Simulation summary

Within r2SCAN, MgZn₂N₂ [#164] (biaxial ε_∥ = -1%, (0001) plane) is found to have an atomic volume of 10.8 A^3/atom.